Calculated properties

I loss from CH₃I* to give CH₃* and I* on the Si-terminated (210) facet of HfSi (axis convention b < c < a)
functional: rev-vdW-DF2
d(C–I) at the transition state for the bond being cleaved: 2.64 Å
TS imaginary mode frequency with a frozen slab (absolute value): 321 1/cm
q_ads(TS), net Bader charge: -0.37 e
zero-point vibrational energy correction to the forward reaction barrier: -0.06 eV

Pt(cyclo[C(CH2)CHCHCHCH])(CH3)3 adsorbed on Pt(111)
functional: RPBE//rev-vdW-DF2
remark: the same calculation in rev-vdW-DF2 missed its lab check; an adsorbate's ring lies on the surface, and has nearly left its metal
ΔE_f (vs. Pt(s), CH₄(g), H₂(g)): 11.06 eV

a-InGaZnO (In:Ga:Zn = 3:1:2), Zn atom (bonded to 4 O; 3.55 Å from the defect) at an O vacancy holding two H (charge 0; as two H on metals; the missing O was bonded to 4 In; nearest metals In at 2.1 Å, In at 2.2 Å, In at 2.5 Å, In at 2.5 Å and Ga at 3.6 Å)
functional: LAK on r²SCAN geometries
remark: such values missed their lab check; a learned potential made the glass
⁶⁷Zn quadrupole coupling C_Q (eQV_zz/h): -11.8 MHz

AlAs in F4̄3m, under a constant hydrostatic pressure of 4 GPa, in tension along [100], other stresses relaxed, stress and strain counted from the hydrostatic state
functional: GGA-PBEsol
remark: past the first instability in r2SCAN
true tensile stress σ at ε = 27.5%: 24.1 GPa
true tensile stress σ at ε = 29%: 24.4 GPa
true tensile stress σ at ε = 30%: 24.3 GPa
true tensile stress σ at ε = 31.2%: 23.7 GPa
true tensile stress σ at ε = 32.5%: 22.9 GPa

Si on Ga's site with added H near the interface of Al2O3 on GaN(0001), 6.1 Å into the GaN from interface 1, the Ga face, (0001), of GaN against Al2O3
functional: r²SCAN
remark: one site in one model; not checked against measurements
energy released on binding a free H atom with the Fermi level at the bottom of the GaN conduction band: 0.91 eV

one monolayer of Ge₂SSe in the SnS structure type, oriented with Ge,S above and Ge,Se below, relaxed from a polar start
functional: HSE06 on r²SCAN+rVV10 geometries
remark: not checked against measurements; another form is lower than the polar one
calculated VBM–CBM gap: 2.17 eV

Ni3Sn4 in C2/m, Ni3Sn4-type structure, axes b < c < a, β = 105°, in shear on (001) along [010], other stresses relaxed
functional: r²SCAN
bond length d of the most stretched Ni–Ni pair at a shear strain of 0%: 2.644 Å
bond length d of the most stretched Ni–Ni pair at a shear strain of 1.4%: 2.660 Å
bond length d of the most stretched Ni–Ni pair at a shear strain of 3.5%: 2.686 Å
bond length d of the most stretched Ni–Ni pair at a shear strain of 7%: 2.737 Å
bond length d of the most stretched Ni–Ni pair at a shear strain of 10.5%: 2.800 Å
bond length d of the most stretched Ni–Ni pair at a shear strain of 14%: 2.876 Å

amorphous In-Ga oxide (In:Ga = 2:1), Ga atom (bonded to 4 O; 3.08 Å from the defect) at interstitial H (charge +1; as a hydroxyl; nearest metals In at 2.4 Å, In at 2.4 Å, In at 3.0 Å, Ga at 3.1 Å and Ga at 3.1 Å)
functional: LAK on r²SCAN geometries
remark: such values missed their lab check; a learned potential made the glass
C_Q (e²qQ/h) of ⁷¹Ga: 7.3 MHz

hexagonal La₂O₃ in P3̄m1, La-site Si next to interstitial O (Si_La–Oᵢ), charge -1, at a 4-fold site of O, C1 but nearly Cs symmetry, local vibrational mode: the 2nd highest of 5
functional: r²SCAN
remark: the structure may be metastable in r2SCAN
fractional contribution of the defect's silicon atom to the kinetic energy of the mode: 0.45
proportion of the vibrational mode's kinetic energy carried by an O neighbour 1.67 Å away from the Si of the defect (greater share of 2 such neighbours): 0.32
proportion of the vibrational mode's kinetic energy carried by an O neighbour 1.67 Å away from the Si of the defect (lesser share of 2 such neighbours): 0.20
angle between the c axis and the displacement of the defect Si atom: 88 °

zinc-blende ZnSe in F-43m, vacancy of Se next to interstitial H, in its lowest form at each charge
functional: DD-r²SCAN
remark: not checked against measurements
minimum principal component of the elastic dipole tensor, charge state -1, Fermi level at the valence band maximum (positive for expansion): -10.0 eV
middle eigenvalue of the elastic dipole tensor, charge state -1, E_F at the valence band maximum (positive for lattice expansion): -9.6 eV
most positive principal value of the elastic dipole tensor for charge state -1, Fermi level pinned at the VBM (positive for an expansive defect): -2.5 eV

wurtzite GaN in P63mc, Ge on Ga's site next to a vacancy of Ga, net spin 1 μB at charge -1 and 0 μB at charge -2
functional: r²SCAN
remark: such values missed their lab check
ΔE_rel at q = -1, initial geometry q = -2: 0.35 eV
S_HR in charge state -1, from the geometry of charge state -2: 7.7
effective phonon energy ħΩ in charge state -1, along the -1/-2 configuration coordinate: 34 meV
ΔE_rel at q = -2, initial geometry q = -1: 0.52 eV
S_HR in charge state -2, from the geometry of charge state -1: 11
effective phonon energy ħΩ in charge state -2, along the -1/-2 configuration coordinate: 41 meV

monoclinic HfO2 in P21/c, Mg on Hf's site next to Si on Hf's site, charge -1, spin 1/2, about C1 symmetry, nucleus: Hf with 7 O at 2.06 to 2.24 Å, 3.06 Å from the atom with the most spin
functional: PBEsol on HSE06 geometries
remark: this charge is never the stable one; the isotropic part lacks core polarization
isotropic component of the ¹⁷⁷Hf hyperfine tensor: -8.15 MHz
¹⁷⁷Hf anisotropic hyperfine parameter b (A∥ = a + 2b): -0.36 MHz

product adduct in the gas-phase ligand-exchange reaction of Pt(CH₂CHCH₂)₂ with Si₂H₆ to give PtH(CH₂CHCH₂) and CH₂CHCH₂SiH₂SiH₃, singlet
functional: ωB97M-V//ωB97X-D3(BJ)
remark: not checked against measurements
H − H(separated reactants) at 298 K: -102.7 kJ mol⁻¹

adsorbate-free Al(111), reaction SiH4 → SiH3* + H* (dissociative adsorption), 1.10 nm² cell
functional: transition-state theory on r²SCAN+rVV10
remark: this method missed its lab check on barriers; a barrierless path may exist; a higher saddle may lie on the way
log10(rate/s⁻¹) per free site from the gas at 1 Torr, 100 °C: -3.3
log10(rate/s⁻¹) per free site from the gas at 1 Torr, 200 °C: -1.9
log10(rate/s⁻¹) per free site from the gas at 1 Torr, 300 °C: -1.0
log10(rate/s⁻¹) per free site from the gas at 1 Torr, 400 °C: -0.3
log10 k (s⁻¹) for barrier crossing from the adsorbed state, 100 °C: 2.7
log10 k (s⁻¹) for barrier crossing from the adsorbed state, 200 °C: 4.5

NbSi2 in P6222, free-standing 1.1 nm thick (0001) film, 5 atomic layers
functional: PBEsol on rescaled r²SCAN geometries
DOS at E_F: 0.912 states/(eV atom)

first transition state in the aqueous cleavage of the Si-O bond of Si(OSiH3)3-OSiH3 (a cluster model of SiO2) by HF with H3PO4, 3 further explicit waters, etchant at 1 mol/L, its parts already together, associative path; at this point: Si-F forms and H transfer
functional: ωB97M-V/SMD//B3LYP-D4
Wiberg bond index of the Si–O bond to the leaving group: 0.59
q_IAO(central Si): 1.89 e
q_IAO(leaving O): -1.00 e
Si-F Wiberg bond order (forming bond): 0.25